Computed values

Mg2RhNiSb2 (C2/c), Bi substituting for Sb, 1 in 8 by DFT-r2SCAN → DOS within ~0.4 eV of EF 0.547 states/eV per atom
CrFe2Ni5 (#139) by PBEsol+SOC (remark: doubtful) → DOS within ~0.4 eV of EF 1.007 states/eV per atom, largest atomic spin magnetic moment 2.544 μ_B, maximum absolute local orbital moment 0.058 μ_B